ZrO2 with an amorphous structure, one Kr atom, at one cell's lowest site, centred 2.2 Å from the nearest atom of the undisturbed glass, closest contact Kr to O 2.64 Å, at rest by r2SCAN+rVV10 (remark: a learned potential made the glass) → harmonic wavenumber of the guest with the glass held still (highest mode) 200 cm-1, harmonic wavenumber of the guest with the glass held still (2nd highest mode) 150 cm-1, harmonic wavenumber of the guest with the glass held still (3rd highest mode) 100 cm-1
Si32P4O74 supercell representing PSG with Si/P = 8, one H2O molecule, at one cell's lowest site, centred 2.3 Å from the nearest atom of the undisturbed glass, closest contact H to O 2.00 Å, at rest by r2SCAN+rVV10 (remark: the glass is a bond-switching model) → harmonic wavenumber of the guest with the glass held still (7th highest mode) 340 cm-1, harmonic wavenumber of the guest with the glass held still (8th highest mode) 240 cm-1, harmonic wavenumber of the guest with the glass held still (9th highest mode) 210 cm-1